Sr2CoN2O8 (C2/m); MACE-MPA-0 (machine-learned potential); incompressibility: 58 GPa
orthorhombic YScZr₆Cu₄ (Amm2); r2SCAN+D3(BJ)-ATM; theoretical Eg: 0.00 eV